Computed values

formula; system; functional; remark; change in standard Gibbs free energy at 25 °C [kJ/mol]
aqueous conversion of [YCl2(H2O)6]⁺ (dodecahedral, singlet) to [YCl2(H2O)5]⁺ (capped trigonal prismatic, singlet); balancing H2O in the liquid state; LC-ωPBE-D3(BJ)/SMD//B3LYP-D4 with no outer waters; not checked against measurements; 1.1
the aqueous conversion of [Al(C2H5O7P2)(H2O)4] (octahedral, singlet, ligand bound by 2 phosphoryl O, protonated at alcohol O and phosphoryl O) to [Al(C2H6O7P2)(OH)(H2O)3] (octahedral, singlet, ligand bound by 2 phosphoryl O, protonated at alcohol O and phosphoryl O ×2); "balanced by liquid water; ligand, in any protonation state: 1-hydroxyethane-1,1-diphosphonate"; ωB97M-V/SMD//B3LYP-D4 with 12 explicit outer waters and a learned potential's vibrations; "not checked against measurements; unsure by about 10 kJ/mol"; 35.0
aqueous conversion of [Co(OH)2(H2O)4] (octahedral, quartet) to [Co(OH)2(H2O)2] (tetrahedral, quartet); balancing H2O in the liquid state; r2SCAN-D4/SMD//B3LYP-D4 with no outer waters; not checked against measurements; -11.0
aqueous conversion of [NiCl3(OH)(H2O)2]²⁻ (octahedral, triplet) to [NiCl3(OH)]²⁻ (tetrahedral, triplet); balancing H2O in the liquid state; ωB97M-V/SMD//B3LYP-D4 with 12 explicit outer waters and a learned potential's vibrations; "not checked against measurements; unsure by about 10 kJ/mol; a species may have a lower form"; 20.0
aqueous conversion of [La(NH3)(OH)(H2O)7]²⁺ (tricapped trigonal prismatic, singlet) to [La(NH3)(OH)(H2O)6]²⁺ (square antiprismatic, singlet); balancing H2O in the liquid state; ωB97M-V/SMD//B3LYP-D4 with no outer waters; not checked against measurements; -10.4
aqueous conversion of [Mg(C2H4NO2)(H2O)4]⁺ (octahedral, singlet, ligand bound by 1 amine N and 1 carboxyl O) to [Mg(C2H4NO2)(H2O)5]⁺ (octahedral, singlet, ligand bound by 1 carboxyl O); "balanced by liquid water; ligand, in any protonation state: glycinate"; ωB97M-V/SMD//B3LYP-D4 with 12 explicit outer waters and a learned potential's vibrations; "not checked against measurements; unsure by about 10 kJ/mol"; 24.0
aqueous conversion of [Zn(NO3)(OH)(H2O)3] (distorted octahedral, singlet, ligand bound by 2 O) to [Zn(NO3)(OH)(H2O)4] (octahedral, singlet, ligand bound by 1 O); "balanced by liquid water; ligand, in any protonation state: nitrate"; LC-ωPBE-D3(BJ)/SMD//B3LYP-D4 with no outer waters; not checked against measurements; 13.4
the aqueous conversion of [Al(HO2)3(H2O)3] (octahedral, singlet, ligand bound by 3 O, protonated at O ×3) to [Al(HO2)3(H2O)2] (trigonal bipyramidal, singlet, ligand bound by 3 O, protonated at O ×3); "balanced by liquid water; ligand, in any protonation state: peroxide"; LC-ωPBE-D3(BJ)/SMD//B3LYP-D4 with no outer waters; not checked against measurements; -9.8
aqueous conversion of [Sn(CH3N5)(OH)(H2O)2]⁺ (distorted seesaw, singlet, ligand bound by 1 ring N, protonated at ring N) to [Sn(CH3N5)(OH)(H2O)]⁺ (trigonal pyramidal, singlet, ligand bound by 1 ring N, protonated at ring N); "balanced by liquid water; ligand, in any protonation state: 5-aminotetrazolate"; r2SCAN-D4/SMD//B3LYP-D4 with no outer waters; not checked against measurements; -0.4
aqueous conversion of [La(C2H4NO2)(H2O)8]²⁺ (tricapped trigonal prismatic, singlet, ligand bound by 1 carboxyl O) to [La(C2H4NO2)(H2O)7]²⁺ (dodecahedral, singlet, ligand bound by 1 carboxyl O); "balanced by liquid water; ligand, in any protonation state: glycinate"; PBE0-D3(BJ)/SMD//B3LYP-D4 with no outer waters; not checked against measurements; -11.1
the aqueous conversion of [Bi(C6H5N3)(H2O)8]³⁺ (tricapped trigonal prismatic, singlet, ligand bound by 1 ring N, protonated at ring N) to [Bi(C6H5N3)(H2O)7]³⁺ (square antiprismatic, singlet, ligand bound by 1 ring N, protonated at ring N); "balanced by liquid water; ligand, in any protonation state: benzotriazole"; PBE0-D3(BJ)/SMD//B3LYP-D4 with no outer waters; not checked against measurements; -8.2
the aqueous conversion of [B(C2O4)(OH)(H2O)] (tetrahedral, singlet, ligand bound by 2 carboxyl O) to [B(C2HO4)(OH)2] (trigonal planar, singlet, ligand bound by 1 carboxyl O, protonated at carboxyl O); "balanced by liquid water; ligand, in any protonation state: oxalate"; ωB97M-V/SMD//B3LYP-D4 with 12 explicit outer waters and a learned potential's vibrations; "not checked against measurements; unsure by about 10 kJ/mol; a species often fell apart among outer waters"; 66.0